Calculated properties

crystal & system & method & remark & result \\
\hline
gas-phase reaction CH2CCHNH2 → CHCCHNH + H2 & - & rev-vdW-DF2//PBE0-D3(BJ) & not checked against measurements & enthalpy of reaction at 298 K 124.5 kJ/mol \\
a free-standing (001) film of 6 cation layers cut from β (C2/m) Ga2O3 & indexed on a 12.2 × 3.0 × 5.8 Å cell, 2×1 cell, with 2 × (O replaced by NH) on each face per 37 Å² cell & one-shot HSE06 on r²SCAN+rVV10 orbitals and geometries & not checked against measurements; sensitive to the arrangement of H & shift in bulk-based ionization potential from the bare-slab value (averaged over both surfaces) -2.60 eV \\
thermal ALD of ScSi on Sc/Si-terminated ScSi(010) (axes c < a < b) from Sc(Me-amd)Cp2, then Si3H8 & doses: 10 Pa for 2 s then 100 Pa for 10 s, with 5 s purges, Me-amd: N,N'-dimethylacetamidinate & a mean-field microkinetic model on rev-vdW-DF2 (worse than guessing on published processes) & this model missed its lab check; the model has no silicide that is richer in Si; the precursor already loosens a ligand as it lands; the model has no sink for the precursor's carbon, so any that stays limits growth; no growth of ScSi, with solid SiC favoured; that may be false, as this functional puts deposition too far uphill & net growth per cycle of scandium at a deposition temperature of 100 °C 0.00 atoms/nm²; net growth per cycle of scandium at a deposition temperature of 200 °C 0.00 atoms/nm²; net growth per cycle of scandium at a deposition temperature of 300 °C 0.0050 atoms/nm²; net growth per cycle of scandium at a deposition temperature of 400 °C 0.00 atoms/nm² \\
amorphous mixed oxide of indium, gallium and zinc in the atomic proportions 3:1:1 & In atom (with a share of the trapped electrons; neighbours O at 2.13, 2.13, 2.28 and 2.31 Å; nearest metal In at 2.91 Å; 1.91 Å from the defect) at an O vacancy with one H 3.4 Å away (charge -1; as H on metal; the missing O was bonded to 2 In, 1 Ga and 1 Zn; the metals nearest to the vacant site are In at 1.9 Å, In at 1.9 Å, In at 2.5 Å, Zn at 2.5 Å and Ga at 3.3 Å) & LAK on r²SCAN geometries & such values missed their lab check, which had only other elements; a learned potential made the glass; metals trap two of the electrons, and in HSE06 such forms are almost never as stable as charge +1 & ¹¹⁵In NMR quadrupolar coupling parameter C_Q -329 MHz; asymmetry parameter η of the electric field gradient tensor 0.52 \\